DFT results

Q: What does harmonic transition-state theory on r2SCAN+rVV10//rev-vdW-DF2 give for P2_ad → 2 P_ad on Mo(110) (remark: the same calculation in rev-vdW-DF2 missed its lab check on barriers; no saddle was found on the path)?
A: The log10 of the backward rate constant in s⁻¹ (300 °C, per site at unit coverages) is -0.6.

Q: What does harmonic transition-state theory on r2SCAN+rVV10//rev-vdW-DF2 give for the decomposition of adsorbed CH$_{3}$NH$_{2}$ to adsorbed CH$_{2}$NH$_{2}$ and adsorbed H on the silicon-terminated (10$\bar{1}$1) face of hexagonal MoSi$_{2}$ (remark: the same calculation in rev-vdW-DF2 missed its lab check on barriers; the surface itself rearranges)?
A: The log10 of the backward rate constant in s⁻¹ (300 °C, per site at unit coverages) is -0.5.

Task: estimate the harmonic transition-state theory on rev-vdW-DF2 result for Co(CO)$_{2}$(NO)* dissociation into Co(CO)(NO)* and CO* on Co(0001) (remark: this method missed its lab check on barriers; a ligand is bound by another atom than usual).
Answer: log10 of the backward rate constant in s⁻¹ (300 °C, per site at unit coverages) 7.6

Task: estimate the harmonic transition-state theory on RPBE//rev-vdW-DF2 result for the reaction RhF* + H* → Rh* + HF* on Si-terminated MnP-type RhSi(011) (axes b < a < c) (remark: the saddle is only one stage's, and another may be higher; the barrier may be far too high, as the path may not begin at the reactant's lowest pose; the path may not begin at the reactant's pose; DFT didn't follow the whole path).
Answer: log10 of the backward rate constant in s⁻¹ (300 °C, per site at unit coverages) 8.3

Q: What does harmonic transition-state theory on r2SCAN+rVV10//rev-vdW-DF2 give for the dissociation of adsorbed AlH(acac) into adsorbed AlH and adsorbed acac on Al/Ir-terminated IrAl(110) (acac: acetylacetonate) (remark: the same calculation in rev-vdW-DF2 missed its lab check on barriers; the saddle has no imaginary mode on a rigid slab; the surface itself rearranges; the barrier may be far too high, as the path may not begin at the reactant's lowest pose)?
A: The log10 of the backward rate constant in s⁻¹ (300 °C, per site at unit coverages) is 6.1.

Q: What does harmonic transition-state theory on r2SCAN+rVV10//rev-vdW-DF2 give for CoH(PF$_{3}$)$_{3}$* dissociation into CoH(PF$_{3}$)$_{2}$* and PF$_{3}$* on the Al/Co-terminated CoAl(110) surface (remark: the same calculation in rev-vdW-DF2 missed its lab check on barriers; the energy of spin polarization is rev-vdW-DF2's; a lower path, on which other bonds change too, may exist; the slab's lower magnetic state isn't used; a reactant or product has no intact minimum)?
A: The log10 of the backward rate constant in s⁻¹ (300 °C, per site at unit coverages) is 0.7.

Q: What does harmonic transition-state theory on rev-vdW-DF2 give for the reaction NH3* → NH2* + H* on Ru(0001) precovered with 5.9 NH per nm² (1.02 nm² cell) (remark: this method missed its lab check on clean surfaces' barriers; the layer rearranges into a lower form than its reference)?
A: The log10 of the backward rate constant in s⁻¹ (300 °C, per site at unit coverages) is 2.5.

Q: What does harmonic transition-state theory on RPBE//rev-vdW-DF2 give for the reaction Al(C2H5)2(EtCp)* → Al(C2H5)2* + (EtCp)* on Al/Ni-terminated NiAl(110) (remark: only an estimate, as no saddle converged)?
A: The log10 of the backward rate constant in s⁻¹ (300 °C, per site at unit coverages) is 4.2 and the log10 of the reaction probability per collision from the gas (300 °C) is -15.7.

Task: estimate the harmonic transition-state theory on RPBE//rev-vdW-DF2 result for the reaction HBr* → Br* + H* on Si/Ti-terminated C54-TiSi2(131) (axes a < b < c) (remark: the saddle is mainly another motion than the bond's breaking).
Answer: log10 of the backward rate constant in s⁻¹ (300 °C, per site at unit coverages) -4.3 and log10 of the reaction probability per collision from the gas (300 °C) -3.8

Task: estimate the harmonic transition-state theory on r2SCAN+rVV10//rev-vdW-DF2 result for SiHI* → SiH* + I* on the Si-terminated TaSi$_{2}$(10$\bar{1}$2) surface (remark: the same calculation in rev-vdW-DF2 missed its lab check on barriers; the surface itself rearranges).
Answer: log10 of the backward rate constant in s⁻¹ (300 °C, per site at unit coverages) 2.6

Q: What does harmonic transition-state theory on optB88-vdW//rev-vdW-DF2 give for AlH$_{2}$Br_ad → AlH$_{2}$_ad + Br_ad on Al-terminated γ-TiAl (110) (remark: the same calculation in rev-vdW-DF2 missed its lab check on barriers)?
A: The log10 of the backward rate constant in s⁻¹ (300 °C, per site at unit coverages) is 11.7 and the log10 of the reaction probability per collision from the gas (300 °C) is 0.0.

Q: What does harmonic transition-state theory on rev-vdW-DF2 give for the reaction CH3NH* → CH3* + NH* on Si-terminated PtSi(011) (axes b < a < c) (remark: this method missed its lab check on barriers; the surface itself rearranges)?
A: The log10 of the backward rate constant in s⁻¹ (300 °C, per site at unit coverages) is -10.6.